MoP [P63/mmc], (10-10) surface, 8.3 Å film
functional: PW91
near-Fermi-level density of states (DOS, window half-width ≈ 0.2 eV): 0.667 states/eV per atom

CuCo(11-20) slab [#187], film thickness 4.9 Å
functional: LDA
near-Fermi-level density of states (DOS, window half-width ≈ 0.2 eV): 1.175 states/eV per atom
spin polarization near the Fermi level: -66.78 %
highest spin magnetic moment among all atomic sites: 1.724 μ_B

orthorhombic Mo2C(010) slab, film thickness 9.0 Å
functional: PBEsol
near-Fermi-level density of states (DOS, window half-width ≈ 0.2 eV): 0.699 states/eV per atom

CoAgAl2 [P4mm], (110) surface, 9.0 Å film
functional: PBEsol
near-Fermi-level density of states (DOS, window half-width ≈ 0.2 eV): 0.650 states/eV per atom
highest spin magnetic moment among all atomic sites: 0.498 μ_B

B2 RuAl [Pm-3m], (110) surface, 12.7 Å film
functional: PBE
near-Fermi-level density of states (DOS, window half-width ≈ 0.2 eV): 0.949 states/eV per atom

D019 GaFe3
functional: PBE
near-Fermi-level density of states (DOS, window half-width ≈ 0.2 eV): 0.697 states/eV per atom
spin polarization near the Fermi level: 5.32 %
highest spin magnetic moment among all atomic sites: 2.166 μ_B
experimental value: GaFe3 (Fm-3m): ordered moment 1.5 μB (for Fe, 298 K, site A)

MoNbN2(11-20) slab [#187], film thickness 8.9 Å
functional: AM05
near-Fermi-level density of states (DOS, window half-width ≈ 0.2 eV): 0.436 states/eV per atom

NbTa2N3, slab model of the (10-10) surface, with a thickness of about 14 Å, orientation given in the ordered crystal's own axes
functional: RPBE
near-Fermi-level density of states (DOS, window half-width ≈ 0.2 eV): 0.393 states/eV per atom